DFT results

Within rev-vdW-DF2, OC(O)CHCO(ads) on Rh(100) is found to have a shortest adsorbate-to-substrate O–Rh bond distance of 2.08 angstrom, a shortest adsorbate-to-substrate C–Rh bond distance of 2.01 angstrom, a longest O-C bond length in the adsorbate of 1.35 angstrom, a r_max(C–C), adsorbate-internal bonds of 1.46 angstrom and a C-H bond length of the adsorbed species of 1.09 angstrom.